Calculated properties

r2SCAN+rVV10 predicts that Si2Cl6 adsorbed on a full inhibitor layer of (dimethylamino)trimethylsilane (bound by SiMe3(NMe2) → SiC5H14N* + ½ H2; 2.0 per nm²), less one molecule per cell, on bare W(110) (1.48 nm² cell) has a shortest distance from the molecule's Cl to the surface's W of 3.22 Å, a height of the precursor's Si above the undisturbed layer's top heavy atom of -0.2 Å and a net Bader charge of the adsorbed molecule of -0.14 e.